First-principles data

Within r2SCAN meta-GGA, BaPtP (P213) (face: (1 1 0)) is found to have a surface energy γ of the (110) face with its energetically favored termination of 0.70 J m⁻² and an electron work function ϕ of the (110) facet in its energetically favoured termination of 1.85 eV.